{"formula": "trigonal TlSbO3", "sg": "P-31c", "xc": "r²SCAN+rVV10", "bulk modulus [GPa]": 43}
{"formula": "CeZnPO", "sg": "R-3m", "xc": "r2SCAN", "bulk modulus [GPa]": 97}